Simulation summary

Q: What does HSE03 give for BaGe4O9 in P321 (-1.6% biaxial strain in the (11-20) plane)?
A: The calculated band gap is 4.99 eV.

Task: estimate the MS-PBEl result for SnZrS4 in C2/m (on the lattice of ZrTiS4).
Answer: calculated band gap 0.31 eV